DFT results

Q: What does PBE give for tetragonal MnCuZn2 (space group P4/mmm)?
A: The mean density of states in a window of roughly ±0.2 eV centred on EF is 0.489 states/eV per atom, the average electron speed at the Fermi level is 5.316 10⁵ m/s, the spin polarization around the Fermi energy is -33.35 % and the maximum spin magnetic moment on a single atom is 2.740 μB.

Q: What does PBE give for a (001) film of Ni2Cu3 (about 12 Å thick ({110} on the underlying cubic axes)) (remark: doubtful)?
A: The mean density of states in a window of roughly ±0.2 eV centred on EF is 0.853 states/eV per atom.

Task: estimate the PBE result for a (100) film of Zr2Zn (about 8 Å thick, with Cu for the outermost Zn).
Answer: mean density of states in a window of roughly ±0.2 eV centred on EF 1.201 states/eV per atom

Task: estimate the r²SCAN+SOC result for the (1 1 0) facet of monoclinic Mo6C5 (space group C2/m) (8.8 Å film).
Answer: mean density of states in a window of roughly ±0.2 eV centred on EF 0.414 states/eV per atom

Q: What does PBEsol give for the (1 0 0) facet of monoclinic AgAl3 (space group C2/m) (9.6 Å film) (remark: doubtful: the k-mesh, or the interpolation on it, may be too coarse)?
A: The mean density of states in a window of roughly ±0.2 eV centred on EF is 0.347 states/eV per atom.

Task: estimate the PBE+D3(BJ) result for tetragonal CuSnO2 (space group P4mm).
Answer: mean density of states in a window of roughly ±0.2 eV centred on EF 0.435 states/eV per atom and average electron speed at the Fermi level 3.300 10⁵ m/s

Q: What does MS2 give for the (100) surface of LuNi2B2C (space group I4/mmm) (3.4 Å film)?
A: The mean density of states in a window of roughly ±0.2 eV centred on EF is 0.475 states/eV per atom.

Q: What does PBEsol give for a (0001) film of AuAg3 (about 9 Å thick, with Pt for the outermost Ag) (remark: doubtful)?
A: The mean density of states in a window of roughly ±0.2 eV centred on EF is 0.423 states/eV per atom.